compound & symmetry & case & theory & result \\
\hline
SnGe2 & Cmcm & (001) surface, 13.7 Å film, hydrogen-capped & DFT (PBEsol) & WF 4.0 eV \\
CuAu-type BiLi & - & (110) surface, 21.3 Å slab & r²SCAN+SOC & average DOS within approximately ±0.2 eV of the Fermi level 0.253 states/eV per atom \\
HfNbMn2 & P4/mmm & - & DFT (r2SCAN) & net spin moment 0.1 Bohr magnetons per atom \\
Ba2Cu2S3O & Fmmm & - & hybrid DFT (HSE06) & formation energy per atom -1.2 eV atom⁻¹ \\